Simulation summary

Task: estimate the PBEsol result for Ti2SiO6 (C2).
Answer: Hill shear modulus 16.85 GPa, aggregate Young's modulus Y (VRH) 39.29 GPa, largest normal-mode wavenumber at the simulation cell's Brillouin-zone center 1049 1/cm, ΔH_mix relative to SiO2 (P3221) and TiO2 (P3221) 4.556 meV atom⁻¹, ν (Hill average) 0.166 and polycrystalline P-wave velocity 4.278 km/s

Q: What does PBEsol give for Ga7P3Bi2Sb2 (R3m)?
A: The Hill shear modulus is 27.92 GPa, the aggregate Young's modulus Y (VRH) is 71.93 GPa, the elastic stiffness constant C11 is 95.48 GPa, the elastic stiffness constant C12 is 41.41 GPa, the elastic stiffness constant C13 is 31.49 GPa and the elastic stiffness constant C33 is 110.2 GPa.

Q: What does PET-OMat-S (machine-learned potential) give for Ga3AlPBi3 (Amm2)?
A: The Hill shear modulus is 21.57 GPa, the aggregate Young's modulus Y (VRH) is 54.91 GPa, the ν (Hill average) is 0.273, the polycrystalline P-wave velocity is 3.357 km/s, the polycrystalline transverse sound velocity is 1.877 km/s and the Debye temperature derived from elastic moduli is 199.5 K.

Q: What does PBEsol give for Sn6S2Se3Te (C2/m)?
A: The Hill shear modulus is 28.09 GPa, the aggregate Young's modulus Y (VRH) is 71.89 GPa, the ν (Hill average) is 0.280, the polycrystalline P-wave velocity is 3.900 km/s, the polycrystalline transverse sound velocity is 2.157 km/s and the Debye temperature derived from elastic moduli is 241.1 K.

Task: estimate the PBEsol result for Ba2CaSb2 (P-3m1).
Answer: Hill shear modulus 9.77 GPa, aggregate Young's modulus Y (VRH) 26.35 GPa, elastic stiffness constant C11 43.25 GPa, elastic stiffness constant C12 28.17 GPa and elastic stiffness constant C13 17.15 GPa

Q: What does MACE-MPA-0 (machine-learned potential) give for AlB3N3P (R3m)?
A: The Hill shear modulus is 108.9 GPa, the aggregate Young's modulus Y (VRH) is 282.9 GPa, the elastic stiffness constant C11 is 361.6 GPa, the elastic stiffness constant C12 is 152.4 GPa, the elastic stiffness constant C13 is 134.8 GPa and the elastic stiffness constant C33 is 579.5 GPa.

Q: What does r2SCAN give for KSnAlF6 (P1)?
A: The Hill shear modulus is 15.13 GPa, the aggregate Young's modulus Y (VRH) is 38.09 GPa, the ν (Hill average) is 0.258, the polycrystalline P-wave velocity is 3.473 km/s, the polycrystalline transverse sound velocity is 1.983 km/s and the Debye temperature derived from elastic moduli is 270.1 K.

Q: What does PBEsol give for Ti5WGa2 (I4/mmm)?
A: The Hill shear modulus is 53.65 GPa, the aggregate Young's modulus Y (VRH) is 143.0 GPa, the elastic stiffness constant C11 is 240.0 GPa, the elastic stiffness constant C12 is 76.89 GPa, the elastic stiffness constant C13 is 114.2 GPa and the elastic stiffness constant C33 is 191.3 GPa.

Task: estimate the PET-OMat-S (machine-learned potential) result for Cu5InP (P4/mmm).
Answer: Hill shear modulus 36.56 GPa, aggregate Young's modulus Y (VRH) 98.76 GPa, elastic stiffness constant C11 160.3 GPa, elastic stiffness constant C12 79.37 GPa, elastic stiffness constant C13 88.42 GPa and elastic stiffness constant C33 160.6 GPa

Task: estimate the LDA result for In2Bi2Se5 (P-3m1).
Answer: Hill shear modulus 23.10 GPa, aggregate Young's modulus Y (VRH) 60.46 GPa, elastic stiffness constant C11 88.10 GPa, elastic stiffness constant C12 35.26 GPa, elastic stiffness constant C13 41.05 GPa and elastic stiffness constant C33 65.81 GPa

Q: What does SevenNet-0 (machine-learned potential) give for MgLaNi2Bi2 (P-3m1) (remark: doubtful: it relaxed to a cell whose proportions differ from the given one's by over 8%)?
A: The Hill shear modulus is 20.45 GPa, the aggregate Young's modulus Y (VRH) is 55.55 GPa, the elastic stiffness constant C11 is 101.5 GPa, the elastic stiffness constant C12 is 42.13 GPa, the elastic stiffness constant C13 is 55.06 GPa and the elastic stiffness constant C33 is 81.49 GPa.

Task: estimate the EAM (force field) result for Fe2CoPd3 (P2/m).
Answer: Hill shear modulus 57.61 GPa, aggregate Young's modulus Y (VRH) 156.4 GPa, ν (Hill average) 0.357, polycrystalline P-wave velocity 5.042 km/s, polycrystalline transverse sound velocity 2.375 km/s and Debye temperature derived from elastic moduli 336.1 K